Simulation summary

TiSi2O6 (amorphous), reaction Ti-O + NH3 → Ti-NH2 + H-O of one molecule with one Ti-O bond, at one 1.82 Å bond picked for a low transition state, with the attacked Ti bonded to 4 O, and the leaving O to 2 Ti at an angle of 131° to the bond, in the product by r2SCAN+rVV10 (remark: a learned potential made the glass; other bonds change too) => distance from the attacked Ti to the leaving O 3.67 Å, distance from the attacked Ti to the molecule's N 1.97 Å, distance from the molecule's N to the transferred H 3.55 Å, distance from the leaving O to the transferred H 0.97 Å